Computed values

I4/mmm In(110) on Cmc21 MoP2(111), fit 2; r2SCAN+rVV10; work of separation: 1.58 J/m²; shortest distance across: 2.59 Å; contact potential: -0.710 eV
tetragonal MoZnSr<sub>2</sub>O<sub>6</sub>; r²SCAN; work of adhesion to Pd(001) by r2SCAN: 0.95 J/m²; energy of the interface with Pd(001) by r2SCAN: 1.73 J/m²; wetting ratio with Pd(001) by r2SCAN: 0.27
CoMoB in Pnma, No. 62; r²SCAN; formation energy: -0.38 eV/atom
ZnS<sub>1−x</sub>Te<sub>x</sub> (x = 0.125)–Zn<sub>0.5625</sub>Mg<sub>0.4375</sub>S<sub>0.625</sub>Se<sub>0.375</sub> heterointerface on Zn<sub>0.9375</sub>Cd<sub>0.0625</sub>S(110); HSE06 + spin-orbit coupling; electron barrier from the first layer into the second: 0.0854 eV; hole barrier from the first layer into the second: 0.471 eV; computed first layer's gap: 2.64 eV; computed second layer's gap: 3.20 eV
orthorhombic BaSiN<sub>2</sub>(010)/cubic NaCl(110) stack; r2SCAN+rVV10; work of separation: 0.386 J/m²; shortest distance across: 2.62 Å; interface dipole: -1.24 eV
A15 W(100)/cubic TaN(100) stack; r2SCAN+rVV10; work of separation: 3.80 J/m²; shortest distance across: 2.12 Å; contact potential: 2.09 eV
D03 LaMg<sub>3</sub>(111) deposited on InSe(0001) (P-6m2); r2SCAN+rVV10 with HSE06 band edges (remark: this method failed a lab check: a barrier's change between two metals on one substrate); electron barrier: 0.759 eV; hole barrier: 0.342 eV
face-centered cubic Au(111)/cubic BaF<sub>2</sub>(110) stack, coincidence cell 3; r2SCAN+rVV10 (remark: this method failed a lab check: work of separation); work of separation: 0.403 J/m²